| compound | symmetry | system | functional | remark | result |
|---|---|---|---|---|---|
| PH3 adsorbed on Si(100)-(2×1), with one F on each dimer atom | - | coverage 0.85 per nm², intact | HSE06-D3//r2SCAN+rVV10 | not checked against measurements | E_slab+ads − E_slab − E_ads,free -0.36 eV |
| a free-standing (011) film of 8 cation layers cut from monoclinic (P21/c) ZrO2 | - | with 5 H2O taken up on each face per 38 Å² cell | r2SCAN+rVV10 | not checked against measurements | ⟨d_M–OH⟩ for surface μ_3-OH 2.27 angstrom; mean net Bader charge of OH bridging 3 cations at the surface -0.71 e; avg. Bader charge of surface H2O (no cation bonds) -0.01 e; average M–H2O bond length for surface H2O coordinated to 1 cation 2.26 angstrom; average q_Bader of surface H2O bound to 1 cation -0.01 e |
| isolated neutral Ag–Te atom pair | - | most stable electronic state found, E = 0 for the dissociated atoms | scalar-relativistic r2SCAN | not checked against measurements | interatomic potential energy U(r) at r = 0.8 Å 682.7 eV; interatomic potential energy U(r) at r = 0.9 Å 433.4 eV; interatomic potential energy U(r) at r = 1 Å 278.1 eV; interatomic potential energy U(r) at r = 1.1 Å 177.3 eV; interatomic potential energy U(r) at r = 1.2 Å 112.9 eV; interatomic potential energy U(r) at r = 1.3 Å 72.17 eV |
| a parallel bilayer of WSe2 sliding from AbA BcB to AbA CaC stacking | - | at -2% biaxial strain, sites lettered from the bottom, anions in capitals | r2SCAN+rVV10 | not checked against measurements | τ_max for interlayer sliding 393 MPa; 2D elastic tensor component C11 of one layer 153.5 N/m; 2D elastic tensor component C12 of one layer 28.9 N/m |
| reaction CoCp(CO)2* → Co(cyclo[CCHCHCHCH])(CO)2* + H* on Si-terminated CoSi2(111) precovered with 1.3 Co(Cp) per nm² | - | in-plane cell area 1.49 nm² | optB88-vdW//rev-vdW-DF2 | the same calculation in rev-vdW-DF2 missed its lab check on clean surfaces' barriers; an adsorbed state may be short-lived | energy barrier for the surface reaction from the adsorbed initial state 0.92 eV |
| (223) symmetric tilt boundary between bcc Nb grains with a Σ17 misorientation about [1-10] | - | - | GGA-PBEsol | the same calculation in r2SCAN missed its lab check | grain boundary energy 1.005 J/m2 |
| amorphous SiO2 with 4.1 OH groups per square nanometer | - | reaction O-H* + O-Zr(NMe2)3* → (O)2Zr(NMe2)2* + HNMe2 (later ligand exchange; following O-H* + Zr(NMe2)4 → O-Zr(NMe2)3* + HNMe2; the grafted Zr is bonded to one O of the surface), A = 1.45 nm² per surface cell | rev-vdW-DF2//r2SCAN+rVV10 | not checked against measurements; may be largely strain; one patch of a glass that a learned potential made; other bonds change too | reaction energy including product desorption -0.93 eV; ΔE_rxn (adsorbed products, before desorption) -1.66 eV; energy required to desorb the gaseous product 0.73 eV |
| InTe | No. 225 | cell and coordinates from the r²SCAN meta-GGA | r2SCAN with spin–orbit coupling | without dispersion, so weakly bound layers or chains may lie too far apart | ⟨v_F⟩ 10.7 ×10⁵ m/s |
| elementary step CCHCH2CCCH2CHC* + * → CCHCH2CCCHCHC* + H* on Ir(211) | - | - | rev-vdW-DF2 | - | C–H distance in the transition state, breaking bond 1.40 angstrom; modulus of the imaginary harmonic frequency of the transition structure on a rigid slab 1007 cm-1; net atomic Bader charges summed over the adsorbate in the transition state -0.85 e; ZPE correction to the forward barrier -0.17 eV |
| fluorinated SiO2 Si-F scission by H2O with HF as the assisting species (Si(OSiH3)2(OH)-F cluster, aq.) | - | microsolvated by 3 extra waters, 1 mol/L etchant, associative route | PBE0-D3(BJ)/SMD//B3LYP-D4 | this method missed its lab check | ΔG(separated reactants → reactant complex) at 25 °C 23.4 kJ/mol; ΔG_TS1 relative to the sum of the isolated reactants (Si–O bond making, T = 25 °C) 56.7 kJ/mol; relative Gibbs energy of intermediate 1 (adduct, 25 °C, separated reactants = 0) 42.4 kJ/mol; free energy of intermediate 2 (an adduct) with respect to the isolated reactants at 25 °C 59.6 kJ/mol; ΔG(isolated reactants → TS3) at 25 °C with Si-F bond breaking and H transfer in TS3 77.8 kJ/mol; relative Gibbs energy of the post-reaction complex (25 °C, separated reactants as zero) 28.8 kJ/mol |
| bare platinum(111) | - | MoCl5 adsorbed on a full inhibitor layer of acetylacetone (enol) (bound by Hacac → C5H7O2* + ½ H2; 2.4 per nm²), less one molecule per cell,, A = 1.67 nm² per cell | transition-state theory on optB88-vdW//r2SCAN+rVV10 | not checked against measurements; its electronic state is in doubt; with estimated vibrations | Arrhenius E_des for intact molecular desorption at 400 °C 2.29 eV; log10 of the rate coefficient for molecular desorption in s⁻¹ at 250 °C -3.9; log10 of the rate coefficient for molecular desorption in s⁻¹ at 400 °C 1.0; log10 of the rate coefficient for molecular desorption in s⁻¹ at 550 °C 4.1 |
| low-density a-InGaZnO4 (ρ = 5.53 g/cm³) | - | In atom (bonded to 5 O at 2.09 to 2.15 Å), no defects, quench #3 | LAK on r2SCAN geometries | such values missed their lab check, which had only other elements; a learned potential made the glass | ¹¹⁵In NQCC (C_Q) 341 MHz |